Task: estimate the r2SCAN result for Ba2AgSb in Fm-3m, #225.
Answer: theoretical bandgap 0.44 eV

Q: What does r2SCAN+SOC give for a two-dimensional crystal of ordered ZrSSe0.5Te0.5 (both in-plane lattice constants changed by +3%)?
A: The theoretical bandgap is 0.55 eV.

Task: estimate the rSCAN result for ordered K0.5Na0.5TaO3 in P4/mmm, #123.
Answer: theoretical bandgap 2.60 eV

Q: What does r2SCAN+rVV10 give for L12 ScPd3?
A: The theoretical bandgap is 0.00 eV.

Task: estimate the HSE06 result for In2Ga3P5 in C2 (on the lattice of In2Ga3As5).
Answer: theoretical bandgap 0.96 eV
In experiments on Ga0.6In0.4P (alloy, F-43m), the optical gap is 1.85 eV (continuous film 3-3.5 nm thick on GaP(111), made by In ion implantation and annealing, optical absorption edge extrapolation).

Task: estimate the r2SCAN result for PtPb3Se2Te2 in Pm, #6.
Answer: theoretical bandgap 0.19 eV

Task: estimate the HSE06@PBE result for Mg2ZnO3 in P-3m1, #164 ((11-20) plane strained biaxially by +0.5%).
Answer: theoretical bandgap 4.89 eV

Q: What does LDA give for greenockite (cadmium sulphide) ((0001) plane strained biaxially by +1%)?
A: The theoretical bandgap is 0.92 eV.
Experiment gives unstrained CdS (P63mc) a band gap of 2.4 eV (295 K).